DFT results

HSE12s gives Bi2In2STe5 (P2/m) a calculated E_gap of 0.0 eV. HSE12s gives the tetragonal LaCoPdSb2(110) surface (P4/nmm, No. 129) (6.8-Å-thick slab) a calculated E_gap of 0.0 eV. DFT-LDA gives tetragonal Ca4PdAg (P4/mcc, No. 124) a calculated E_gap of 0.0 eV. DFT (PBEsol) gives Fe2SN3 (Pm) a calculated E_gap of 0.0 eV.